According to DFT (r2SCAN), FeYSi<sub>3</sub> (space group I4mm) has a λ at the reflectance dip of 390 nm and a reflectivity at the dip wavelength of 46 %. According to DFT (r2SCAN), Rh<sub>5</sub>FeTi<sub>4</sub> (space group P4/mmm) has a λ at the reflectance dip of 630 nm and a reflectivity at the dip wavelength of 48 %. At the DFT (r2SCAN) level, SrRh2Sb (space group R-3m) shows a λ at the reflectance dip of 540 nm and a reflectivity at the dip wavelength of 35 %. At the DFT (r2SCAN) level, CuPd<sub>3</sub>Ba<sub>4</sub> (space group Pmm2) shows a λ at the reflectance dip of 440 nm and a reflectivity at the dip wavelength of 39 %. At the DFT (r2SCAN) level, Sc3NiRh2Sn3 (space group P-62m) shows a λ at the reflectance dip of 550 nm and a reflectivity at the dip wavelength of 47 %. According to DFT (r2SCAN), ordered YPt<sub>2</sub>Ga<sub>1.5</sub>Al<sub>0.5</sub> (space group P-4m2) has a λ at the reflectance dip of 420 nm and a reflectivity at the dip wavelength of 34 %. At the DFT (r2SCAN) level, Sc4PdPt2Ag (space group R-3m) shows a λ at the reflectance dip of 450 nm and a reflectivity at the dip wavelength of 21 %. According to DFT (r2SCAN), Ti<sub>8</sub>CN<sub>7</sub> (space group Fm-3m) has a λ at the reflectance dip of 510 nm and a reflectivity at the dip wavelength of 19 %. At the r2SCAN+rVV10 level, KCs<sub>2</sub>Te<sub>3</sub> (space group Cmcm) shows a λ at the reflectance dip of 510 nm and a reflectivity at the dip wavelength of 12 %. According to DFT (r2SCAN), Ru<sub>2</sub>Sc<sub>3</sub>Ge<sub>3</sub> (space group Cmcm) has a λ at the reflectance dip of 600 nm and a reflectivity at the dip wavelength of 42 %. At the DFT (r2SCAN) level, AlCoFe<sub>4</sub> (space group P4/mmm) shows a λ at the reflectance dip of 430 nm and a reflectivity at the dip wavelength of 50 %. According to DFT (r2SCAN), ordered LaCuGe<sub>0.5</sub>Si<sub>0.5</sub> (space group P-6m2) has a λ at the reflectance dip of 490 nm and a reflectivity at the dip wavelength of 38 %. At the DFT (r2SCAN) level, Ir<sub>3</sub>WTi<sub>4</sub> (space group P4/mmm) shows a λ at the reflectance dip of 420 nm and a reflectivity at the dip wavelength of 48 %. According to r2SCAN+rVV10, Bi<sub>3</sub>Y<sub>4</sub>As (space group Cmmm) has a λ at the reflectance dip of 500 nm and a reflectivity at the dip wavelength of 36 %. According to DFT (r2SCAN), In<sub>6</sub>CuSr (space group P4/mmm) has a λ at the reflectance dip of 560 nm and a reflectivity at the dip wavelength of 64 %. At the DFT (r2SCAN) level, GaAgCa (space group P-6m2) shows a λ at the reflectance dip of 620 nm and a reflectivity at the dip wavelength of 52 %. According to r2SCAN+rVV10, L11 AgSbTe<sub>2</sub> has a λ at the reflectance dip of 750 nm and a reflectivity at the dip wavelength of 59 %. At the DFT (r2SCAN) level, IrZrSc<sub>2</sub> (space group Pnma) shows a λ at the reflectance dip of 430 nm and a reflectivity at the dip wavelength of 41 %. At the DFT (r2SCAN) level, Re<sub>3</sub>V<sub>2</sub>Ti (space group P4/mmm) shows a λ at the reflectance dip of 390 nm and a reflectivity at the dip wavelength of 51 %. According to DFT (r2SCAN), CuNi<sub>3</sub>Sc<sub>4</sub> (space group P4/mmm) has a λ at the reflectance dip of 560 nm and a reflectivity at the dip wavelength of 31 %. At the DFT (r2SCAN) level, AuPdHfSc (space group F-43m) shows a λ at the reflectance dip of 420 nm and a reflectivity at the dip wavelength of 22 %. At the DFT (r2SCAN) level, AuThSi (space group P-6m2) shows a λ at the reflectance dip of 670 nm and a reflectivity at the dip wavelength of 42 %. According to DFT (r2SCAN), Yb2CdPb (space group Fm-3m) has a λ at the reflectance dip of 540 nm and a reflectivity at the dip wavelength of 54 %. At the DFT (r2SCAN) level, AlBaSi (space group Pnma) shows a λ at the reflectance dip of 560 nm and a reflectivity at the dip wavelength of 38 %.